First-principles data

bixbyite In2O3 (space group Ia-3), Hg on In's site, charge 0, spin 1/2, on the In site with 6 O at a mean 2.19 Å, about C2 symmetry, nucleus: In with 6 O at 2.14 to 2.23 Å, 4.35 Å from the atom with the most spin, mean of 2 alike; PBEsol on HSE06 geometries; ¹¹⁵In nuclear quadrupole coupling constant -131 MHz; Voronoi atomic spin population ρ -0.001 electrons